Simulation summary

| Crystal | Space group | Case | Functional | Remark | Result |
|---|---|---|---|---|---|
| orthorhombic VW3Se8 | Pmm2 | - | GFN1-xTB (tight binding) | - | mean density of states in a window of roughly ±0.4 eV centred on EF 0.420 states/eV per atom |
| AlCoAg14 | Cmmm | - | GGA-PBEsol | - | mean density of states in a window of roughly ±0.4 eV centred on EF 0.450 states/eV per atom; DOS spin polarization near EF -39.53 %; largest on-site spin moment 1.758 μ_B |
| monoclinic MnFeCo16 | C2/m | - | GGA-PBEsol | - | mean density of states in a window of roughly ±0.4 eV centred on EF 1.196 states/eV per atom; DOS spin polarization near EF -40.36 %; largest on-site spin moment 2.731 μ_B |
| rhombohedral SrPd4O8 | R-3m | biaxially strained by -1.5% in the (0001) plane | GGA-PBEsol | doubtful: the average over energy may be far from the value at the Fermi level itself, and can even change the other way | mean density of states in a window of roughly ±0.4 eV centred on EF 0.824 states/eV per atom |
| tetragonal CoNiGa2 | P4/mmm | P4/mmm-type order, 11% pairs of dissimilar atoms | vdW-DF | - | mean density of states in a window of roughly ±0.4 eV centred on EF 0.540 states/eV per atom; DOS spin polarization near EF 2.72 %; largest on-site spin moment 0.232 μ_B |
| rhombohedral InGaTi5Sb7 | R3m | - | r²SCAN | - | mean density of states in a window of roughly ±0.4 eV centred on EF 0.568 states/eV per atom; DOS spin polarization near EF -3.87 %; largest on-site spin moment 1.215 μ_B |
| orthorhombic Zr8Pt4Zn3Hg | Immm | biaxially strained by +3% in the (001) plane | r2SCAN-L | - | mean density of states in a window of roughly ±0.4 eV centred on EF 0.854 states/eV per atom |
| orthorhombic Sm2YMn4Sn4 | Immm | - | HSE | - | mean density of states in a window of roughly ±0.4 eV centred on EF 0.436 states/eV per atom; DOS spin polarization near EF -1.72 %; largest on-site spin moment 5.916 μ_B |